First-principles data

SrPoO₃ (Imma, #74) was studied in vdW-DF-cx, where its total magnetic moment per atom equals 0.00 μB per atom.